First-principles data

MnCo$_4$Al$_2$Cd (Pmmm, #47) by PBEsol → lowest optical phonon frequency at Γ (imaginary shown as negative) 73.78 1/cm
Ta$_5$Mo$_3$N$_8$ (Amm2, #38) by PBEsol → lowest optical phonon frequency at Γ (imaginary shown as negative) 126.4 1/cm
CS$_{14}$ (R-3m, #166), under 6 GPa by LDA → lowest optical phonon frequency at Γ (imaginary shown as negative) 51.66 1/cm
VMoSiC$_3$ (P3m1, #156) by PET-MAD-S 1.6 (machine-learned potential) → lowest optical phonon frequency at Γ (imaginary shown as negative) 121.8 1/cm
LaAu$_2$Zn$_2$ (I4/mmm, #139) by PBEsol → lowest optical phonon frequency at Γ (imaginary shown as negative) 56.22 1/cm
RbBeSb (P6$_3$/mmc, #194) by PBEsol → lowest optical phonon frequency at Γ (imaginary shown as negative) 44.24 1/cm
FeAlGe (I4mm, #107) by PBEsol → lowest optical phonon frequency at Γ (imaginary shown as negative) 202.4 1/cm
ordered GeSe$_{0.5}$Te$_{0.5}$ (Cm, #8) by PBEsol → lowest optical phonon frequency at Γ (imaginary shown as negative) 66.62 1/cm
C$_2$H$_6$Zn (P2$_1$/c, #14), under 4 GPa by rVV10 → lowest optical phonon frequency at Γ (imaginary shown as negative) 73.96 1/cm
HgSnGePAs (Pm) by HSE06 → lowest optical phonon frequency at Γ (imaginary shown as negative) 41.70 1/cm
Al$_6$BAs$_7$ (R3m, #160) by PET-OMat-S (machine-learned potential) → lowest optical phonon frequency at Γ (imaginary shown as negative) 40.29 1/cm
HfTiAl (P63/mmc) by MACE-MPA-0 (machine-learned potential) → lowest optical phonon frequency at Γ (imaginary shown as negative) 58.42 1/cm